| compound | space group | system | method | remark | result | experimental value |
|---|---|---|---|---|---|---|
| ordered Mg0.5Zn0.5CN2 | R-3m | 2/2 superlattice | DFT-r2SCAN | - | mean lattice thermal conductivity at 300 K 5.977 W/(m K); lattice thermal conductivity across the c axis at 300 K 6.427 W/(m K); lattice thermal conductivity along the c axis at 300 K 5.078 W/(m K); mean lattice thermal conductivity at 300 K with a single isotope of each element 6.022 W/(m K) | - |
| Ni2Ga2Si | P-3m1 | - | DFT-r2SCAN | - | density of states within about 0.2 eV of the Fermi level 0.234 states/eV per atom | - |
| NbIn3 | Fmmm | - | DFT-PBEsol | - | volume 20.3 Å³/atom | - |
| β-SeO2 | Pmc21 | +1.6% biaxial strain in the (001) plane | evGW@r2SCAN | - | calculated smallest direct gap 6.442 eV | - |
| ordered GaAs0.8Sb0.2 | Imm2 | - | GFN1-xTB (tight binding) | - | volume 25.0 Å³/atom | - |
| cristobalite-type BAsO4 | I-4 | -2.4% biaxial strain in the (110) plane | DFT-r2SCAN | without LO-TO splitting | top optical phonon 984 cm-1 | - |
| NaTlInNbTe4 | I222 | - | DFT-r2SCAN | - | hole mass (harmonic mean over directions) 0.488 m_e | - |
| InAl2P3 | I-4m2 | at 2 GPa | GFN1-xTB (tight binding) | - | volume 22.5 Å³/atom | - |
| ordered In0.25Al0.75P0.5As0.5 | Amm2 | - | DFT-HSE06 | - | lattice constant a 4.010 Å; lattice constant b 8.048 Å; lattice constant c 11.36 Å; density 3.691 g/cm³; mean distance to the nearest neighbour 2.430 Å; mean distance from As to its 4 nearest neighbours 2.490 Å | - |
| Ir4RhAl5 | P4/m | - | DFT-PBEsol | - | phonon-limited resistivity at 300 K 5.7 μΩ cm | - |
| Nb4CSb2P | P-3m1 | - | DFT-HSE06 | - | energy of formation -0.55 eV/atom | - |
| V2Cu3Pd3 | C222 | - | DFT-HSE06 | not the ground state; doubtful | highest zone-centre vibration of the computed cell 239.7 cm⁻¹ | - |
| TaCo3 | Fmmm | - | MGGAC | - | density of states within about 0.4 eV of the Fermi level 0.767 states/eV per atom; spin polarisation near the Fermi level -59.33 %; largest spin moment on one atom 1.380 μB | - |
| pseudobrookite-type Al2TiO5 | - | +0.75% equibiaxial strain in (100) | DFT-PBEsol | - | lowest optical phonon at the zone centre (negative if imaginary) 157.0 cm⁻¹; mean electronic relative permittivity 4.163; long-wavelength refractive index (mean over directions) 2.040 | unstrained Al2TiO5 (Cmcm): refractive index = 2.06 (at 589 nm, greatest principal value) |
| ordered In0.4Ga0.6N | Imm2 | - | PET-OMat-S (machine-learned potential) | - | bulk modulus 142 GPa | - |
| VAu | P4/nmm | at the lattice parameters of TiAu | DFT (LDA) | - | density of states within about 0.2 eV of the Fermi level 1.318 states/eV per atom; mean Fermi velocity 2.103 10⁵ m/s; spin polarisation near the Fermi level 10.78 %; largest spin moment on one atom 0.361 μB | - |
| Zn3S2Te | I-4m2 | -1% axial strain in the [001] direction | DFT (LDA) | - | energy relative to the unstrained cell 0.335 meV/atom; uniaxial stress, positive in tension -0.484 GPa | - |
| InAg6Al | P4/mmm | - | DFT-PBEsol | without LO-TO splitting | top optical phonon 203 cm-1 | - |
| MgPbCdO2ICl | Cm | - | DFT-r2SCAN | without LO-TO splitting | top optical phonon 528 cm-1 | - |
| ordered Mo0.625W0.375 | P4/mmm | - | DFT-r2SCAN | - | phonon-limited resistivity at 300 K 6.0 μΩ cm | - |
| SrIr2Si2 | I4/mmm | - | DFT-HSE06 | - | lowest optical phonon at the zone centre (negative if imaginary) 134.3 cm⁻¹ | - |
| Pd2PtAl3 | P4/mmm | - | DFT-r2SCAN | - | density of states within about 0.2 eV of the Fermi level 0.304 states/eV per atom; Drude plasma energy (mean over directions) 7.545 eV; Drude plasma energy (in the basal plane) 7.864 eV; Drude plasma energy (along c) 6.863 eV; resistivity times mean free path, ρλ (mean over directions) 9.026 10⁻¹⁶ Ω m²; resistivity times mean free path, ρλ (in the basal plane) 8.378 10⁻¹⁶ Ω m² | - |
| TiW3CN3 | P-6m2 | - | SCAN | - | volume 10.0 Å³/atom | - |
| TlNaAg2Se2 | P-3m1 | at the lattice parameters of KNaAg2Se2 | DFT-HSE06 | - | calculated smallest direct gap 0.715 eV | - |